| Compound | Symmetry | Theory | Result |
|---|---|---|---|
| Au2GaMg8 | Immm | r2SCAN | Au 5d orbital occupancy per atom 9.8; mean energy of the filled gold 5d states measured from the Fermi level -5.27 eV; Ga 4s orbital occupancy per atom 1.7; mean energy of the filled gallium 4s states measured from the Fermi level -6.30 eV; Ga 4p orbital occupancy per atom 3.9; mean energy of the filled gallium 4p states measured from the Fermi level -2.45 eV |
| La2MgNi4Si3 | P-4m2 | r2SCAN | Si 3p orbital occupancy per atom 3.2; mean energy of the filled silicon 3p states measured from the Fermi level -3.07 eV |
| Ga2InZr | P4/mmm | r2SCAN | Ga 4s orbital occupancy per atom 1.1; mean energy of the filled gallium 4s states measured from the Fermi level -6.50 eV; Ga 4p orbital occupancy per atom 2.0; mean energy of the filled gallium 4p states measured from the Fermi level -3.87 eV |
| Dy2Ge6Pd | Cmce | r2SCAN | Dy 5d orbital occupancy per atom 2.2; mean energy of the filled dysprosium 5d states measured from the Fermi level -2.84 eV; Pd 4d orbital occupancy per atom 9.2; mean energy of the filled palladium 4d states measured from the Fermi level -4.12 eV; Ge 4s orbital occupancy per atom 1.4; mean energy of the filled germanium 4s states measured from the Fermi level -8.87 eV |
| Na2NpS4Ti | P2/m | r2SCAN | Np 6d orbital occupancy per atom 2.2; Np 5f orbital occupancy per atom 4.1; centroid of the occupied Np 5f PDOS (E_VBM = 0) -1.26 eV; Ti 3d orbital occupancy per atom 2.6; centroid of the occupied Ti 3d PDOS (E_VBM = 0) -2.10 eV; S 3p orbital occupancy per atom 4.8 |
| Mg4NiPt2 | R-3m | r2SCAN | Ni 3d orbital occupancy per atom 9.1; mean energy of the filled nickel 3d states measured from the Fermi level -1.12 eV; Pt 5d orbital occupancy per atom 9.5; mean energy of the filled platinum 5d states measured from the Fermi level -3.34 eV |
| ScCoAs | P-62m | r2SCAN | As 4p orbital occupancy per atom 4.0; mean energy of the filled arsenic 4p states measured from the Fermi level -4.48 eV |
| Br8KRb4Tl3 | R-3m | r2SCAN+rVV10 | Rb 4p orbital occupancy per atom 6.0; centroid of the occupied Rb 4p PDOS (E_VBM = 0) -9.42 eV; K 3p orbital occupancy per atom 6.0; centroid of the occupied K 3p PDOS (E_VBM = 0) -12.13 eV; Tl 6s orbital occupancy per atom 2.0; centroid of the occupied Tl 6s PDOS (E_VBM = 0) -3.19 eV |
| F6HgK4 | R-3c | r2SCAN | K 3p orbital occupancy per atom 6.0; centroid of the occupied K 3p PDOS (E_VBM = 0) -10.75 eV; Hg 5d orbital occupancy per atom 9.9; centroid of the occupied Hg 5d PDOS (E_VBM = 0) -3.94 eV; F 2p orbital occupancy per atom 5.8; centroid of the occupied F 2p PDOS (E_VBM = 0) -1.67 eV |
| GaPt3Sr2Zn4 | P-4m2 | r2SCAN | Pt 5d orbital occupancy per atom 9.4; mean energy of the filled platinum 5d states measured from the Fermi level -3.03 eV; Zn 3d orbital occupancy per atom 10; mean energy of the filled zinc 3d states measured from the Fermi level -7.29 eV; Ga 4s orbital occupancy per atom 1.6; mean energy of the filled gallium 4s states measured from the Fermi level -6.24 eV |
| PrCr2Si2C | P4/mmm | r2SCAN | C 2p orbital occupancy per atom 3.1; mean energy of the filled carbon 2p states measured from the Fermi level -4.23 eV |
| F9NiTl3Zn2 | P-3m1 | r2SCAN+U | Tl 6s orbital occupancy per atom 1.9; centroid of the occupied Tl 6s PDOS (E_VBM = 0) -1.85 eV; Tl 6p orbital occupancy per atom 0.5; centroid of the occupied Tl 6p PDOS (E_VBM = 0) -3.62 eV; Zn 3d orbital occupancy per atom 10; centroid of the occupied Zn 3d PDOS (E_VBM = 0) -4.14 eV |
| TlSc(CO3)2 | C2/c | r2SCAN | C 2p orbital occupancy per atom 1.4; centroid of the occupied C 2p PDOS (E_VBM = 0) -6.10 eV; O 2p orbital occupancy per atom 4.8; centroid of the occupied O 2p PDOS (E_VBM = 0) -3.23 eV |
| F6TeZn | R-3 | r2SCAN | Zn 3d orbital occupancy per atom 9.9; centroid of the occupied Zn 3d PDOS (E_VBM = 0) -4.24 eV; Te 5s orbital occupancy per atom 1.8; centroid of the occupied Te 5s PDOS (E_VBM = 0) -8.14 eV; Te 5p orbital occupancy per atom 1.3; centroid of the occupied Te 5p PDOS (E_VBM = 0) -6.38 eV |
| C16H16N4OS | P-1 | r2SCAN+rVV10 | N 2p orbital occupancy per atom 3.5; centroid of the occupied N 2p PDOS (E_VBM = 0) -5.01 eV; S 3p orbital occupancy per atom 4.4; centroid of the occupied S 3p PDOS (E_VBM = 0) -1.19 eV |
| Ag3CuZn4 | P4/mmm | r2SCAN | Cu 3d orbital occupancy per atom 9.8; mean energy of the filled copper 3d states measured from the Fermi level -3.45 eV; Ag 4d orbital occupancy per atom 9.9; mean energy of the filled silver 4d states measured from the Fermi level -5.41 eV; Zn 3d orbital occupancy per atom 10; mean energy of the filled zinc 3d states measured from the Fermi level -7.82 eV |
| F11InNb2 | Ibam | r2SCAN | In 5s orbital occupancy per atom 1.9; centroid of the occupied In 5s PDOS (E_VBM = 0) -0.39 eV; In 5p orbital occupancy per atom 0.3; centroid of the occupied In 5p PDOS (E_VBM = 0) -5.23 eV; Nb 4d orbital occupancy per atom 2.2; centroid of the occupied Nb 4d PDOS (E_VBM = 0) -6.25 eV |
| In2Te3 | C2/m | r2SCAN+rVV10 | In 5s orbital occupancy per atom 1.2; centroid of the occupied In 5s PDOS (E_VBM = 0) -5.68 eV; In 5p orbital occupancy per atom 1.7; Te 5s orbital occupancy per atom 1.8; centroid of the occupied Te 5s PDOS (E_VBM = 0) -10.68 eV; Te 5p orbital occupancy per atom 4.3 |
| potassium plumbate | P63/mcm | r2SCAN | O 2p orbital occupancy per atom 5.0; centroid of the occupied O 2p PDOS (E_VBM = 0) -0.97 eV |
| Mn2RhAuN | P4/mmm | r2SCAN | Mn 3d orbital occupancy per atom 5.4; mean energy of the filled manganese 3d states measured from the Fermi level -3.18 eV; Rh 4d orbital occupancy per atom 8.2; mean energy of the filled rhodium 4d states measured from the Fermi level -2.37 eV; Au 5d orbital occupancy per atom 9.7; mean energy of the filled gold 5d states measured from the Fermi level -4.81 eV |
| BaYGa3O7 | Cmm2 | r2SCAN | Ga 4p orbital occupancy per atom 0.8; centroid of the occupied Ga 4p PDOS (E_VBM = 0) -2.85 eV; O 2p orbital occupancy per atom 5.0; centroid of the occupied O 2p PDOS (E_VBM = 0) -1.67 eV |
| GeRhV | Pnma | r2SCAN | V 3d orbital occupancy per atom 3.8; mean energy of the filled vanadium 3d states measured from the Fermi level -1.52 eV; Rh 4d orbital occupancy per atom 8.4; mean energy of the filled rhodium 4d states measured from the Fermi level -3.01 eV; Ge 4s orbital occupancy per atom 1.4; mean energy of the filled germanium 4s states measured from the Fermi level -9.56 eV |
| Sc2Rh4ZnIn | P4/mmm | r2SCAN | Sc 3d orbital occupancy per atom 1.8; mean energy of the filled scandium 3d states measured from the Fermi level -2.42 eV; Rh 4d orbital occupancy per atom 8.5; mean energy of the filled rhodium 4d states measured from the Fermi level -2.22 eV; Zn 3d orbital occupancy per atom 10; mean energy of the filled zinc 3d states measured from the Fermi level -6.66 eV |
| La2CoIr4P3 | P-4m2 | r2SCAN | La 5d orbital occupancy per atom 2.3; mean energy of the filled lanthanum 5d states measured from the Fermi level -3.41 eV; La 4f orbital occupancy per atom 0.2; mean energy of the filled lanthanum 4f states measured from the Fermi level -2.35 eV; Co 3d orbital occupancy per atom 7.6; mean energy of the filled cobalt 3d states measured from the Fermi level -3.49 eV |